Q: What does optB88-vdW//r2SCAN+rVV10 give for the reaction O-[C3H9Si]* + MoO2Cl2 → O-MoOCl2(O[C3H9Si])* at a full inhibitor layer of (dimethylamino)trimethylsilane (bound by SiMe3(NMe2) + H* → SiC3H9* + C2H7N; 2.7 per nm²), less one molecule per cell, on amorphous Al2O3 with 7.2 OH per nm² (1.11 nm² cell) (remark: not checked against measurements; one patch of a glass that a learned potential made; the slab has a lower form)?
A: The reaction energy to the adsorbed products, relative to the separated reactants is -1.33 eV.

Q: What does r2SCAN with semicore states give for a Zn atom (bonded to 4 O at 1.93 to 2.04 Å) in a-InGaZnO₄ (cooling rate 270 K/ps) (defect-free quenched configuration #1) (remark: such values missed their lab check; a learned potential made the glass)?
A: The ⁶⁷Zn C_Q is -23.5 MHz.

Task: estimate the rev-vdW-DF2 result for the reaction Al(N(CH3)2)2(EtCp)* → Al(N(CH3)2)2* + (EtCp)* on Al/Ir-terminated IrAl(110) (remark: this method puts whole depositions too far uphill).
Answer: ΔE of reaction with adsorbates at infinite separation -0.61 eV

Q: What does harmonic transition-state theory on optB88-vdW//rev-vdW-DF2 give for Mo(CO)₆* dissociation into Mo(CO)₅* and CO* on Mo(110) with 4.6 preadsorbed NH per nm² (supercell area of 1.75 nm²) (remark: the same calculation in rev-vdW-DF2 missed its lab check on clean surfaces' barriers; no saddle, as the path falls straight to the products; may be too fast, as any rise to the separated fragments isn't counted)?
A: The log10 k_f(200 °C) in s⁻¹ is 11.6, the log10 k_f(300 °C) in s⁻¹ is 11.9, the log10 k_f(400 °C) in s⁻¹ is 12.1 and the log10 of the reactive sticking coefficient at 300 °C, neglecting site blocking by the layer is 0.0.

Q: What does HSE06 give for O_S substitutional impurity in unsupported 2D penta-PdS₂ (remark: a hybrid suits the metal reservoir poorly; not checked against measurements)?
A: The E_f (q = 0) relative to O₂ gas and α-S is 0.05 eV.

Task: estimate the transition-state theory on r2SCAN+rVV10 result for the reaction C5H14NSi* + H2 → SiMe3(NMe2) + H* at a full inhibitor layer of (dimethylamino)trimethylsilane (bound by SiMe3(NMe2) → SiC5H14N* + ½ H2; 1.9 per nm²) on bare (0001) face of ruthenium (supercell area 1.57 nm², p_gas = 10 Pa) (remark: this method missed its lab check on layers' densities and losses; a barrierless path may exist; includes a rearrangement of the surface; the adsorbed molecule has a nearly broken bond).
Answer: k_B T² d ln k/dT for the reaction from the adsorbed state at 250 °C 0.15 eV, base-10 logarithm of the Arrhenius A factor for reaction from the adsorbed precursor state in s⁻¹ at 250 °C 13.0 and log10 of the forward rate constant from the adsorbed state (s⁻¹) at 250 °C 11.6

Task: estimate the PBE0-D3(BJ) result for the gas-phase reaction Si(NMe2)3(NEt2) → Si(NHEt)(NMe2)3 + C2H4.
Answer: imaginary frequency of the transition state (absolute value) 667 cm-1, TS C-H bond distance (cleaving bond) 1.787 angstrom, TS N-C bond distance (cleaving bond) 1.565 angstrom and d_TS(N-H), forming bond 1.116 angstrom

Task: estimate the r2SCAN ΔSCF on r2SCAN+rVV10 geometries result for a C atom (in C5MoO5; bonded to O and Mo; C-O 1.14 Å, C-Mo 2.08 Å; one of 4 alike) of the adsorbed product of the step Mo(CO)6 → Mo(CO)5* + CO on OH-terminated m-HfO₂(-111) (terminal OH: 2.3 nm⁻², bridging OH: 2.3 nm⁻²) (at a coverage of 0.76/nm²) (remark: its lab check passed, but had no case like this; the product may have lower forms).
Answer: E_B(C 1s) (adsorbate-free surface E_vac = 0, calibrated to one experimental line) 292.18 eV